low-density a-InGaZnO4 (ρ = 4.75 g/cm³), O atom (bonded to 2 In and 1 Zn; 3.60 Å from the defect) at an O vacancy holding one H (charge +1; as H on metal; the missing O was bonded to 1 In, 1 Ga and 2 Zn; nearest metals Zn at 1.7 Å, Zn at 1.9 Å, Ga at 2.2 Å, In at 2.5 Å and Zn at 3.1 Å) by r2SCAN (remark: not checked against measurements; a learned potential made the glass; without the cell's charged background, about 0.2 eV higher per unit of positive charge; with the core hole its sign may differ) -> initial-state contribution to the O 1s binding energy shift from the average over O atoms in the defect-free film -0.08 eV, initial-state ΔBE(O 1s) vs. the same atom without the defect 0.03 eV